Simulation summary

When a surface Nb atom (bonded to 10 Nb, and to Cl of the adsorbate; level with the adsorbate-free surface's top heavy atom; one of 7 alike) beside the adsorbed product of the step MoCl5 → MoCl4* + Cl* on bare Nb(110) (coverage 0.81 per nm²) is calculated with PBEsol ΔSCF on r2SCAN+rVV10 geometries (remark: its lab check passed, but had no case like this; the product may have lower forms), the Nb 3d5/2 binding energy (referenced to the Fermi level, calibrated to one measured line) is 202.64 eV and the Nb 3d5/2 binding energy shift relative to the substrate peak is 0.37 eV.